Computed values

[r²SCAN ΔSCF on r²SCAN+rVV10 geometries] amorphous HfO₂ surface at a coverage of 6.7 F atoms per nm², C atom (bonded to H, 2 C and Ru; one of 10 alike) of intact adsorbed RuCp2, adsorbate coverage of 0.84 per nm² (remark: not checked against measurements; one small patch, and a learned potential made the glass; the surface is metastable, as it has a lower form): core-level C 1s binding-energy shift (relative to C bonded to H, 2 C and Ru in gaseous RuCp2) = 0.44 eV, initial-state part of the C 1s shift (relative to C bonded to H, 2 C and Ru in gaseous RuCp2) = 1.37 eV, final-state (screening) part of the C 1s shift (relative to C bonded to H, 2 C and Ru in gaseous RuCp2) = -0.93 eV
[r2SCAN] Ti occupying Al sites at the coincidence-lattice interface of RuAl(110) against N-terminated TiN(111), one impurity atom per 1.64 nm², near-coincidence match of 13:21 surface cells, in-plane rotation 11.3°, misfit accommodated by straining TiN 1.7% and -1.2% (remark: not checked against measurements; an idealized interface, with no sites tried inside the TiN; the host has moments that may be an artifact; may not be fully relaxed): impurity segregation energy to the cleaved TiN face from substitutional solution in bulk RuAl (negative favours segregation) = -0.29 eV
[r2SCAN] alpha-Al2O3 in R-3c, Cl on O's site next to Ga on Al's site, charge -1, atom: Ga with 3 O at 2.04 to 2.16 Å and 1 Cl at 2.55 Å, part of the defect: ground-state q_Bader(Ga) = 0.81 e
[r²SCAN+rVV10] unsupported (111) nanosheet comprising 6 cationic layers of orthorhombic Pca21-ZrO₂, polar axis c, with 1 × (OH⁻ added on the positive face and H⁺ added on the negative face), doped with 1 La for Zr and 1 interstitial H per 46 Å² cell, dopants in the outermost cation layer at the polarization's negative face (remark: not checked against measurements): mean CN_eff(La) = 6.5, mean lanthanum bond length ⟨d⟩ = 2.452 Å, average Bader charge of La = 2.20 e, closest La···H contact distance = 4.33 Å, mean bond-vector change far from the dopant atoms = 0.00 Å
[r²SCAN+rVV10//rev-vdW-DF2] *SiHOCH(CH₃)₂ → *SiOCH(CH₃)₂ + *H on the Si/Ti-terminated Ti₅Si₃(0001) facet (remark: not checked against measurements; run without spin, with rev-vdW-DF2's change with spin added; the program warned about an electronic state): reaction energy for separately adsorbed reactants and products = -0.60 eV
[r²SCAN ΔSCF] amorphous In-Ga oxide (In:Ga = 1:5), O atom (of a hydroxyl; neighbours Ga at 1.87 Å (which has 4 O), Ga at 1.99 Å (5 O); H at 0.969 Å; 0.97 Å from the defect) at interstitial H (charge +1; as a hydroxyl; nearest metals Ga at 2.4 Å, Ga at 2.5 Å, Ga at 2.6 Å, Ga at 3.0 Å and Ga at 3.4 Å) (remark: a learned potential made the glass; without the cell's charged background, about 0.2 eV higher per unit of positive charge): ΔBE(O 1s) relative to the O mean in the defect-free film = 1.84 eV
[rev-vdW-DF2] surface-bound BH on the (100) facet of iridium, periodic surface cell of 1.19 square nanometres (remark: at best metastable in rev-vdW-DF2): mean reaction energy per adsorbate for forming the adlayer from BH₃(g) and H₂(g), at 23.5 nm⁻² = -1.60 eV
[r²SCAN+rVV10] Ruddlesden-Popper Ba3Hf2O7, (001) film at +2% biaxial strain, space group I4/mmm, the ideal Ruddlesden-Popper cell's axes a ≤ b (remark: this method missed its lab check; functionals give different space groups; r2SCAN+rVV10 missed a lab check of how strain shifts anatase's soft mode): ratio of the soft-mode dielectric strength to the ionic permittivity along a = 0.56, fractional soft-mode contribution to ε_ion along b = 0.56
[r2SCAN] As at the Σ7 (321)[-111] symmetric tilt grain boundary in bcc Mo, substituting on the most compressed Mo site, one solute atom per 0.93 nm² (remark: this method missed its lab check): solute binding energy relative to a substitutional site in bulk Mo, negative if bound = -1.27 eV
[r²SCAN+rVV10] amorphous SiO2 of low density, one NO molecule, at one cell's lowest site, centred 3.27 Å from the nearest atom of the undisturbed glass, closest contact N to O 3.06 Å, at rest (remark: the glass is a bond-switching model; the search can miss sites where the gas takes an electron or reacts): net molecular charge (Bader) = -0.01 e, fraction of the gas-phase spin moment remaining localized on the molecule = 0.99, bond length of the molecule = 1.165 Å, maximum displacement d_max of any glass atom = 0.03 Å, distortion energy of the glass matrix = 0.00 eV
[LAK ΔSCF on r²SCAN geometries] amorphous In-Ga-O with In:Ga = 1:2, defectless (remark: such values missed their lab check; a learned potential made the glass): mean O 1s minus Ga 2p BE difference, change relative to crystalline β-Ga₂O₃ (average of 8 quenched samples) = -0.22 eV, change in the mean binding-energy difference O 1s minus Ga 2p relative to crystalline β-Ga₂O₃, lowest of 8 quenched samples = -0.31 eV, Δ⟨BE(O 1s) − BE(Ga 2p)⟩ vs crystalline β-Ga₂O₃, max over 8 quenched samples = -0.07 eV, 1σ scatter of the shift in mean BE(O 1s) − mean BE(Ga 2p) over 8 quenched structures = 0.09 eV, Δ(mean ΔBE O 1s − In 3d) vs crystalline In₂O₃, mean of 8 quenched samples = 0.21 eV, shift in mean E_B(O 1s) − E_B(In 3d) with respect to crystalline In₂O₃, lowest of 8 quenched samples = 0.10 eV
[HSE06] an O vacancy with added 2 H near the interface of amorphous La2O3 on amorphous HfO2, 0.5 Å into the amorphous HfO2 from interface 1 (remark: one site in one model): integrated spin density in charge state -2 = 0.00 μ_B
[PBEsol on rescaled r²SCAN geometries] Nb3Al in Pm-3n, free-standing 0.42 nm diameter [100] nanowire, 4 atoms per repeat, as AlNb3: N(E_F) (with broadening, E_F within the gap) = 0.0019 states/(eV atom)
[LAK on r²SCAN geometries] amorphous oxide with a metal composition of In:Ga:Zn = 1:2:1, O atom (bonded to 3 Ga and 1 Zn; 3.63 Å from the defect) at an O vacancy (charge 0; the missing O was bonded to 2 Ga and 2 Zn; nearest metals Ga at 1.3 Å, Zn at 1.8 Å, Zn at 2.0 Å, Ga at 2.4 Å and Ga at 3.2 Å) (remark: such values missed their lab check; a learned potential made the glass; includes a lasting rearrangement of the glass): ¹⁷O quadrupole coupling C_Q (eQV_zz/h) = 3.34 MHz
[r²SCAN on a learned potential's geometries] one carbon atom introduced into the amorphous Ta₅₀Si₂₀N₃₀ structure, mean of the per-cell values (remark: a learned potential made the glass; too high, as those sites weren't relaxed in DFT): median site energy of the other sites relative to the most stable site = 2.65 eV
[r²SCAN+rVV10] isolated slab with 5 metal-atom layers built from bulk non-polar Pbcn Hf₀.₅Zr₀.₅O₂ in the (111) orientation, 4.9 x 5.7 x 5.2 Å reference cell for hkl, interleaved Hf and Zr planes, top and bottom surfaces each with 2 H₂O adsorbed per 48 Å² cell (remark: not checked against measurements; the bare film is only metastable; it may have no barrier to the lower form; sensitive to the arrangement of H; only metastable): IP − IP_bare (each from the bulk valence band edge and averaged over both faces) = -0.01 eV